Crystal, Symmetry, System, Theory, Remark, Result
CuNiSe2, P3m1, +2% biaxial strain in the (0001) plane, PET-OMat-S (machine-learned potential), -, E_strain 6.749 meV atom⁻¹; mean in-plane stress (negative in compression) 2.833 GPa
TiO₂, P6₂22, +2% biaxial (101̄0) strain at constant perpendicular cell length, optB88-vdW, -, E_strain 8.089 meV atom⁻¹; mean in-plane stress (negative in compression) 3.228 GPa
Zn8S5Se3, P3m1, -1% uniaxial strain along [1-100], PET-OMat-S (machine-learned potential), -, E_strain 0.537 meV atom⁻¹; axial stress under uniaxial loading (tensile positive) -0.819 GPa
Ge₃Si₃N₈, R3, +1.5% [0001] uniaxial strain, DFT-PBE, -, E_strain 2.903 meV atom⁻¹; axial stress under uniaxial loading (tensile positive) 5.975 GPa
GaAs, -, "uniaxial [110] strain of +3%, laterally clamped", PBE+D3(BJ), -, E_strain 7.941 meV atom⁻¹; axial stress under uniaxial loading (tensile positive) 3.607 GPa
YTaO4, C2/m, -1% uniaxial strain along [100], DFT-PBE, -, E_strain 0.863 meV atom⁻¹; axial stress under uniaxial loading (tensile positive) -1.655 GPa
zircon-type ZrSiO₄, -, (100)-plane biaxial strain: -1.5%, PET-OMAD-S+D3(BJ) (machine-learned potential), -, E_strain 8.196 meV atom⁻¹; mean in-plane stress (negative in compression) -8.374 GPa
Al₂TaNbO₈, Pnc2, (100)-plane biaxial strain: -0.75%, MACE-MPA-0 (machine-learned potential), -, E_strain 1.312 meV atom⁻¹; mean in-plane stress (negative in compression) -2.714 GPa
SnSi2CGe2, Imm2, "+3.6% biaxial strain in the (100) plane, other dimensions held", DFT-PBE, doubtful, E_strain 32.16 meV atom⁻¹
Cs2Pt3S2Se2, Fmm2, -1% biaxial strain in the (001) plane, PET-OMAD-S+D3(BJ) (machine-learned potential), -, E_strain 1.269 meV atom⁻¹; mean in-plane stress (negative in compression) -0.836 GPa
SrCu₂O₂, I4₁/amd, (001)-plane biaxial strain: +2%, PET-OMat-S (machine-learned potential), -, E_strain 3.157 meV atom⁻¹; mean in-plane stress (negative in compression) 1.661 GPa
Bi₃Sb₅, R3m, applied [0001]–[112̄0] shear of +4.5%, PET-OMat-S+D3(BJ) (machine-learned potential), -, E_strain 5.064 meV atom⁻¹; σ_shear 1.080 GPa